First-principles data

Q: What does PBE give for Al2AsGa8P3Sb6 [P1, no. 1]?
A: The energy of mixing from Ga4AlAs2Sb3 and Ga4AlP2Sb3 in the Cm structure is -1.298 meV/atom.